Calculated properties

When a freestanding (001)-oriented nonpolar Pbcn HfO2 thin film with a thickness of 6 cation layers (indexed with a = 4.9 Å, b = 5.7 Å, c = 5.2 Å, no adsorbates) is calculated with one-shot HSE06 on r2SCAN+rVV10 orbitals and geometries (remark: this method missed its lab check; the k-mesh can miss a band edge), the ionisation potential from the bulk valence band maximum averaged over the two faces is 8.43 eV. We ran HSE06 on r2SCAN geometries on an In atom (bonded to 5 O and 1 H; to 5 O without the defect; 2.06 Å from the defect) at an O vacancy holding two H (charge +2; as one H on metal and a hydroxyl; the missing O was bonded to 3 In; nearest metals In at 2.0 Å, In at 2.1 Å, In at 2.3 Å, Zn at 3.1 Å and In at 3.2 Å) in amorphous InGaZnO4 (a-InGaZnO4) (remark: such values missed their lab check, which had only other elements; a learned potential made the glass) and found that its ¹¹⁵In quadrupole coupling C_Q (eQV_zz/h) is -188 MHz. When Hg substituting for Zn at the (111) coherent twin boundary in ZnSe (F-43m) (rotational twin, charge state 0) is calculated with r²SCAN, the Bader charge of Hg at the site nearest the fault plane is 0.43 e, the distance between mercury and its closest atom, for Hg on the site nearest the fault plane is 2.634 Å, the QTAIM charge of Hg at a site remote from the fault is 0.42 e, the nearest-neighbor distance of Hg far from the fault is 2.632 Å and the relaxation volume far from the fault is 11.9 Å3. When a single Mg adatom on bare θ-TaN(0001), ending in Ta is calculated with transition-state theory on r2SCAN+rVV10 with rev-vdW-DF2's prefactor (remark: this method missed its lab check on barriers; the slab's magnetism may be an artefact), the k_hop per path along the easiest direction (T = 25 °C) is 8.5e+09 s⁻¹, the k_hop per path along the easiest direction (T = 100 °C) is 2.8e+10 s⁻¹ and the k_hop per path along the easiest direction (T = 250 °C) is 1.1e+11 s⁻¹. We ran rev-vdW-DF2 on SiClN(CH3)2 on the mixed nickel/silicon-terminated NiSi (111) surface (remark: the surface itself rearranges) and found that its d_min(N–Si), adsorbate N to surface Si is 1.95 Å, its shortest adsorbate-surface Si-Si bond length is 2.37 Å, its d_min(Si–Ni), adsorbate Si to surface Ni is 2.45 Å, its longest intra-adsorbate C-N bond length is 1.50 Å, its intra-adsorbate N–Si bond length is 1.96 Å and its intra-adsorbate Si–Cl bond length is 2.12 Å. When the bond scission of adsorbed CHOH that gives HCO* and H* on rhodium (211) is calculated with harmonic transition-state theory on rev-vdW-DF2 (remark: this method missed its lab check on barriers), the base-10 logarithm of the forward reaction rate constant in s⁻¹ at 200 °C is 9.2, the base-10 logarithm of the forward reaction rate constant in s⁻¹ at 300 °C is 10.0, the base-10 logarithm of the forward reaction rate constant in s⁻¹ at 400 °C is 10.6 and the log10 of the reverse rate constant in s⁻¹ at 300 °C, per site at unit coverages is 6.4. When an O atom (of a hydroxyl; neighbours In at 2.23 Å (which has 6 O), In at 2.25 Å (6 O); H at 0.986 Å; 0.99 Å from the defect) at interstitial H (charge -1; as a hydroxyl; nearest metals Ga at 2.3 Å, In at 2.6 Å, In at 2.7 Å, Ga at 2.7 Å and In at 2.9 Å) in amorphous InGaZnO_x (In/Ga/Zn molar ratio 2/2/1) is calculated with LAK ΔSCF on r2SCAN geometries (remark: a learned potential made the glass; the structure isn't a minimum in HSE06; metals trap two of the electrons, and in HSE06 such forms are almost never as stable as charge +1; without the cell's charged background, about 0.2 eV higher per unit of positive charge), the O 1s core-level binding energy shift relative to the O average in the defect-free film is 0.23 eV. When H at an interstitial site neighboring a substitutional C impurity at the O site in alpha-Al2O3 (R-3c) (q = 0, point group C1) is calculated with HSE06 at r2SCAN's lattice, the length of the defect's H-C bond is 1.086 Å.